Within harmonic transition-state theory on r²SCAN+rVV10//rev-vdW-DF2, the reaction HCOOH* → HCO* + OH* on Ru(0001) (remark: the same calculation in rev-vdW-DF2 missed its lab check on barriers) is found to have a 200 °C forward rate constant, log10(k/s⁻¹) of 10.1, a 300 °C forward rate constant, log10(k/s⁻¹) of 10.4, a 400 °C forward rate constant, log10(k/s⁻¹) of 10.7, a log10 of the reverse rate constant in s⁻¹ at 300 °C, per site at unit coverages of 4.7 and a log10 of the reactive sticking coefficient at 300 °C of 0.0.

Within harmonic transition-state theory on optB88-vdW//rev-vdW-DF2, cyclopentadienyl formation on Mo(110) via cyclo[CH(O)CHCHCHCH]* → C5H5* + O* (remark: the same calculation in rev-vdW-DF2 missed its lab check on barriers) is found to have a 200 °C forward rate constant, log10(k/s⁻¹) of 11.5, a 300 °C forward rate constant, log10(k/s⁻¹) of 11.8, a 400 °C forward rate constant, log10(k/s⁻¹) of 12.1 and a log10 of the reverse rate constant in s⁻¹ at 300 °C, per site at unit coverages of -3.4.

the reaction Rh(CH2CHCH)* → Rh* + CH2CHCH* on Si-terminated MnP-type RhSi(011) (axes b < a < c) was studied in harmonic transition-state theory on optB88-vdW//rev-vdW-DF2 (remark: the same calculation in rev-vdW-DF2 missed its lab check on barriers; DFT didn't follow the whole path), where its 200 °C forward rate constant, log10(k/s⁻¹) equals 9.7, its 300 °C forward rate constant, log10(k/s⁻¹) equals 10.3, its 400 °C forward rate constant, log10(k/s⁻¹) equals 10.7 and its log10 of the reverse rate constant in s⁻¹ at 300 °C, per site at unit coverages equals 12.1.

CCHCHCCHO* → CHCHCCHO* + C* on Ir(111) was studied in harmonic transition-state theory on optB88-vdW//rev-vdW-DF2 (remark: the same calculation in rev-vdW-DF2 missed its lab check on barriers), where its 200 °C forward rate constant, log10(k/s⁻¹) equals 1.4, its 300 °C forward rate constant, log10(k/s⁻¹) equals 3.5, its 400 °C forward rate constant, log10(k/s⁻¹) equals 4.9 and its log10 of the reverse rate constant in s⁻¹ at 300 °C, per site at unit coverages equals 4.5.

Within harmonic transition-state theory on r²SCAN+rVV10//rev-vdW-DF2, the reaction Rh(EtCp)(cod)* + O* → Rh(cyclo[CH2CH2CHCHCH2CHCHCH])(EtCp)* + OH* on Rh(111) (cod: 1,5-cyclooctadiene) (remark: the same calculation in rev-vdW-DF2 missed its lab check on barriers; the slab's lower magnetic state isn't used) is found to have a log10(k<sub>f</sub>/s⁻¹) at 200 °C, per site at unit coverages of 0.5, a log10(k<sub>f</sub>/s⁻¹) at 300 °C, per site at unit coverages of 2.6, a log10(k<sub>f</sub>/s⁻¹) at 400 °C, per site at unit coverages of 4.1 and a log10 of the reverse rate constant in s⁻¹ at 300 °C, per site at unit coverages of -13.6.

*CH<sub>3</sub>CHCH<sub>2</sub> → *CH<sub>3</sub>CHCH + *H on the Co/Si-terminated CoSi<sub>2</sub>(110) facet was studied in harmonic transition-state theory on optB88-vdW//rev-vdW-DF2 (remark: the same calculation in rev-vdW-DF2 missed its lab check on barriers; the barrier may be too low, as DFT didn't follow the whole path), where its 200 °C forward rate constant, log10(k/s⁻¹) equals 2.9, its 300 °C forward rate constant, log10(k/s⁻¹) equals 4.6, its 400 °C forward rate constant, log10(k/s⁻¹) equals 5.9, its log10 of the reverse rate constant in s⁻¹ at 300 °C, per site at unit coverages equals 6.3 and its log10 of the reactive sticking coefficient at 300 °C equals -1.1.

Within harmonic transition-state theory on rev-vdW-DF2, nitrogen transfer from adsorbed HCN to the Si-terminated HfSi(210) surface (b < c < a setting) to form adsorbed CH (remark: this method missed its lab check on barriers) is found to have a 200 °C forward rate constant, log10(k/s⁻¹) of 5.2, a 300 °C forward rate constant, log10(k/s⁻¹) of 6.6, a 400 °C forward rate constant, log10(k/s⁻¹) of 7.6, a log10 of the reverse rate constant in s⁻¹ at 300 °C, per site at unit coverages of -1.4 and a log10 of the reactive sticking coefficient at 300 °C of 0.0.

the reaction Ir(EtCp)(cod)* → Ir(cyclo[CH2CH2CHCHCH2CHCHCH])(EtCp)* + H* on Al/Ir-terminated IrAl(110) precovered with 4.5 Al per nm² (1.79 nm² cell, cod: 1,5-cyclooctadiene) was studied in harmonic transition-state theory on optB88-vdW//rev-vdW-DF2 (remark: the same calculation in rev-vdW-DF2 missed its lab check on clean surfaces' barriers; may be too fast, as any rise to the separated fragments isn't counted), where its 200 °C forward rate constant, log10(k/s⁻¹) equals 4.9, its 300 °C forward rate constant, log10(k/s⁻¹) equals 6.3, its 400 °C forward rate constant, log10(k/s⁻¹) equals 7.4 and its log10 of the reactive sticking coefficient at 300 °C equals 0.0.